crystal & symmetry & theory & remark & enthalpy of formation [eV per atom] \\
\hline
Zr$_3$Pd$_2$Ni$_2$Bi$_2$As$_2$ & Pm, No. 6 & r²SCAN & - & -0.65 \\
Ti$_2$Mo & C2/m, No. 12 & MS0 & doubtful: it includes the strain energy of another functional's geometry & -0.09 \\
B$_{6}$Mn$_{2}$Y & Immm & r²SCAN & - & -0.54 \\
TlGaSeTe & P$\bar{6}$m2, No. 187 & r²SCAN+D3(BJ) & - & -0.30 \\
Li$_3$MgW$_2$Pd$_{18}$ & I4mm, No. 107 & SevenNet-0 (machine-learned potential) & - & -0.27 \\
TaNb$_2$W$_5$ & Cmcm, No. 63 & GGA-PBEsol & - & -0.08 \\
TiPtCo$_2$ & P2$_1$/m, No. 11 & r²SCAN & - & -0.45 \\
AgRhGeS$_4$ & Imma, No. 74 & MACE-MPA-0 (machine-learned potential) & - & -0.34 \\